Computed values

* bilayer with molybdenum ditelluride on top of Mo0.5W0.5S2: r2SCAN+rVV10 E_bind 17.5 meV/Å², interlayer separation 3.65 Å, interfacial dipole step ΔV -0.0899 eV
* bilayer with hafnium triselenide on top of tin diselenide: r2SCAN+rVV10 E_bind 14.4 meV/Å², interlayer separation 3.54 Å, interfacial dipole step ΔV -0.0868 eV
* bilayer with tungsten diselenide on top of BiClTe: r2SCAN+rVV10 E_bind 13.8 meV/Å², interlayer separation 3.66 Å, interfacial dipole step ΔV -0.0144 eV
* bilayer with MoTeS on top of tungsten diselenide: r2SCAN+rVV10 E_bind 17.8 meV/Å², interlayer separation 3.42 Å, interfacial dipole step ΔV 0.108 eV